Simulation summary

1. TaAs in I4₁md, no. 109, freestanding (100) thin film (t = 0.52 nm), 3 monolayers: r²SCAN (remark: not checked against measurements) formation energy per atom relative to the parent bulk crystal at 0 K 1.033 eV/atom, energy relative to bulk, normalised to the nominal surface area (T = 0 K) 2.46 J m⁻²